DFT results

1. Fm-3m Rb2S(111) on F-43m CdTe(110): r2SCAN+rVV10 work of separation 0.160 J/m², shortest distance across 3.67 Å, interface dipole -1.13 eV
2. hexagonal Ti3Al(0001)/trigonal CaO2H2(0001): r2SCAN+rVV10 (remark: this method failed a lab check: work of separation) work of separation 0.703 J/m²
3. cubic KMgF3(110)/cubic La2Zr2O7(110): r2SCAN+rVV10 work of separation 0.727 J/m², shortest distance across 2.10 Å, interface dipole 0.560 eV
4. cubic AgBr(100)/trigonal La2O2S(0001), lattice match 3: r2SCAN+rVV10 work of separation 0.562 J/m², shortest distance across 2.41 Å, interface dipole 1.16 eV
5. tetragonal MgF2(110)/monoclinic Sc2Si2O7(010): r2SCAN+rVV10 work of separation 0.964 J/m², shortest distance across 2.01 Å, interface dipole 1.28 eV
6. Fm-3m Au(111) on P42/nmc ZrO2(001): r2SCAN+rVV10 (remark: this method failed a lab check: work of separation) work of separation 0.637 J/m²
7. cubic MgO(100)/rhombohedral CuGaO2(01-12): r2SCAN+rVV10 work of separation 1.59 J/m², shortest distance across 1.98 Å, interface dipole -1.71 eV
8. R-3m RbLuO2(10-14) on R-3m RbTmS2(10-14): r2SCAN+rVV10 work of separation 0.627 J/m², shortest distance across 2.13 Å, interface dipole -1.62 eV
9. hexagonal CdS(11-20)/tetragonal MnF2(110): r2SCAN+rVV10 work of separation 0.702 J/m², shortest distance across 2.30 Å, interface dipole -0.428 eV
10. Fm-3m Pt(110) on Pnma YCrO3(001): r2SCAN+rVV10 (remark: this method failed a lab check: work of separation) work of separation 2.27 J/m²
11. cubic MgO(100)/orthorhombic Rh2S3(100): r2SCAN+rVV10 work of separation 0.642 J/m², shortest distance across 2.60 Å, interface dipole -1.17 eV
12. orthorhombic SnS(100)/tetragonal MgSiAs2(100): r2SCAN+rVV10 work of separation 0.593 J/m², shortest distance across 2.14 Å, interface dipole -1.03 eV